Mo₃WC₄ in P-6m2 by r²SCAN → magnetic moment 0.00 μB per atom